harmonic transition-state theory on RPBE//rev-vdW-DF2 gives the reaction Si2Cl6* → SiCl2SiCl3* + Cl* on Si-terminated CoSi2(111) precovered with 5.4 CH2CHCH2 per nm² (1.12 nm² cell) (remark: the surface itself rearranges; the barrier may be too high, as the path starts above the reactants' lowest state; the layer rearranges into a higher form than its reference, and a lower one may exist; the barrier may be too low, as DFT didn't follow the whole path; may be too fast, as any rise to the separated fragments isn't counted; the reactant is unbound in this method, so this means little) a log10 kf(200 °C) in s⁻¹ of -4.4, a log10 kf(300 °C) in s⁻¹ of -1.4 and a log10 kf(400 °C) in s⁻¹ of 0.8. r²SCAN-D4/SMD//B3LYP-D4 gives the aqueous oxidation of the Si-Si bond of Si(OSiH3)(SiH3)(OH)-SiH3 (a cluster model of silicon with oxygen) by peracetic acid (microsolvated by 3 additional H2O, c(etchant) = 1 mol/L, oxidation in multiple steps) (remark: this method missed its lab check; the change with temperature is unreliable) a per-bond log10 TST rate (rate in s⁻¹) for 1 M etchant at T = 80 °C of 2.9. r²SCAN+rVV10//rev-vdW-DF2 predicts that the reaction Al(EtCp)Cl* → Al(EtCp)* + Cl* on Al-terminated NiAl(100) (remark: the same calculation in rev-vdW-DF2 missed its lab check; an adsorbate's ring lies on the surface, and has nearly left its metal) has an activation energy from the adsorbed reactant of 0.41 eV. r²SCAN+rVV10 predicts that an intact Zn-O bond near the interface of a-Al₂O₃ on ZnO(11-20) (0.1 Å into the ZnO from interface 1, total charge 0, reaction: Zn-O + H2 → Zn-H + H-O) (remark: one path at one site in one model; not checked against measurements) has a reverse barrier of 0.40 eV. HISS gives an As dangling bond (backed by one As, one Ga and one In) with added OH near the interface of Al₂O₃ on As-terminated In₀.₅Ga₀.₅As(001) (In₀.₅Ga₀.₅As side of interface 2 with Al₂O₃ (lower In₀.₅Ga₀.₅As(001) face, As-terminated), distance 1.3 Å) (remark: one site in one model; the defect moves or rebonds away from this site; the site was built around H, so may be tight; a lower structure may be missing; the passivant also bonds to other atoms; not checked against measurements) a binding energy relative to the gas-phase OH radical (positive when bound), Fermi energy at the VBM of In₀.₅Ga₀.₅As of 3.19 eV. RPBE//r²SCAN+rVV10 gives the reaction Li(tfac)* → Li vacancy + Li(tfac)(g) (tfac = trifluoroacetylacetonate) at a top Li atom (originally bonded to 5 F) on (100) LiF surface (1.18 nm^2 surface supercell) (remark: not checked against measurements) an etch product desorption energy of 1.19 eV. harmonic transition-state theory on rev-vdW-DF2 gives the loss of one O atom from adsorbed HCOOH to the Mo(321) surface, leaving CHOH* and O*, at a CO precoverage of 9.0 per nm² (cell cross-section 1.11 nm^2) (remark: this method missed its lab check on clean surfaces' barriers; the layer has a lower arrangement that the search missed; the barrier may be too high, as the path starts above the reactants' lowest state; the layer rearranges into a higher form than its reference, and a lower one may exist; the search may have missed a lower arrangement of the layer; any barrier to entering the layer is left out) a log10 of the reactive uptake coefficient at 300 °C, excluding site blocking by the layer of 0.0. r²SCAN+rVV10 predicts that an individual Ga atom on an uncovered TiN(100) substrate has a nearest N neighbor distance at the minimum-energy binding site of 2.01 Å, an adsorption height at the most stable site, measured from the clean surface's topmost atom of 1.92 Å, a Bader charge at the lowest-energy site of -0.07 e and an adatom spin moment magnitude (Hirshfeld) at the preferred adsorption site of 0.00 μB. rev-vdW-DF2 predicts that adsorbed Zr(CH₃)I₃ on the Al-terminated ZrAl₃(110) slab in the D0₂₃ structure has a net Bader charge of the adsorbate of -1.27 e, a work function change upon adsorption at one adsorbate per 1.47 nm² of -0.02 eV and a highest harmonic wavenumber of the adsorbate of 2998 cm^-1. optB88-vdW on rev-vdW-DF2 geometries gives an ordered monolayer of the phosphonic acid C11H26NO3P (R-PO(OH)2 → RPO3H* + ½ H2, R = 11-aminoundecyl) on pristine (111) facet of Ir (coverage 5.24 molecules nm⁻², 1 per surface cell) (remark: not checked against measurements; a thicker slab probably binds a little more strongly) a monolayer formation energy per molecule from the uncoated substrate and the vapor (negative values favorable) of -2.58 eV. ωB97M-V//ωB97X-D3(BJ) predicts that gaseous MoCl5(SH) (name: pentachloro(sulfanyl)molybdenum) (remark: not checked against measurements) has an AEA of 4.83 eV. r2SCAN gives hcp-Ru STGB (11-22)[1-100] with Ag solute (solute at the most compressed Ru site of the GB, 1 atom per 0.95 nm²) (remark: this method missed its lab check) an E_seg vs. substitutional solute in bulk Ru (E_seg < 0: segregation favored) of -0.14 eV. r2SCAN predicts that interstitial H in amorphous Ga-Zn oxide (Ga:Zn = 1:1) (charge +1, as a hydroxyl whose O is bonded to Ga at 1.98 Å, Zn at 2.08 Å, Zn at 2.25 Å, with the next O 1.9 Å from H) (remark: a learned potential made the glass; this method's wavenumbers just missed their lab check) has a harmonic O-H stretching frequency of 3393 cm^-1, a d_O-H of 0.983 Å and a QB(H) of 0.61 e. transition-state theory on r²SCAN+rVV10 gives the reaction In-O + H2 → In-H + H-O of one molecule with one In-O bond in amorphous InGaZnO4 (at one 2.26 Å bond picked as typical, with the attacked In bonded to 6 O, and the leaving O to 2 Zn and 2 In at angles of 90°, 99° and 132° to the bond) (remark: not checked against measurements; a learned potential made the glass; may be several orders of magnitude too high; the search is unsure in glasses with a metal; reducing the cations instead may be far more favourable; no tunnelling or back reaction) a log10 of the rate constant in s⁻¹ from the pre-reaction complex at 25 °C of 0.3 and a log10 of the number of reactions per bond per second at 25 °C when equilibrated with the gas at 1 bar of -22.0. r²SCAN on HSE06 geometries predicts that the complex formed by Hf-site Ta and Hf-site Zr (TaHf–ZrHf) in monoclinic HfO₂ (P2₁/c, monoclinic) (charge -1, spin 1, about C1 symmetry, nucleus: Zr with 7 O at 2.06 to 2.29 Å, part of the defect, 3.33 Å from the atom with the most spin) (remark: hardly checked against measurements for such a metal; the isotropic part lacks core polarization; in a test radical the isotropic part was over 25% off the all-electron value) has a ⁹¹Zr dipolar hyperfine term T (A∥ = a_iso + 2T) of 1.06 MHz. RPBE predicts that W migration by the vacancy mechanism in hcp Co (P63/mmc) (path: the lowest for long-range travel, on Co's site, paired with a vacancy of Co) (remark: this method missed its lab check) has a migration volume ΔVm = ∂Em/∂P of 1.4 Å^3, a ∂Em/∂ε_biax in the (001) plane, tensile strain positive of -25 meV/%, a minimum strain derivative of the migration barrier over orientations, uniaxial stress along [100] (tensile strain positive) of -38 meV/% and a highest change in migration barrier per unit tensile strain over all orientations, uniaxial stress along [100] of 49 meV/%.